Compound & System & Theory & Remark & Change in E_ads with respect to the pristine surface (positive = less strongly bound) [eV] \\
\hline
N2 adsorbate on Ru(0001) with a preadsorbed Me-amd density of 3.1 nm⁻² & 1.59 nm² cell, Me-amd: N,N'-dimethylacetamidinate & r²SCAN+rVV10//rev-vdW-DF2 & the same calculation in rev-vdW-DF2 missed its lab check on clean surfaces; the clean surface's cell may differ in width & -0.09 \\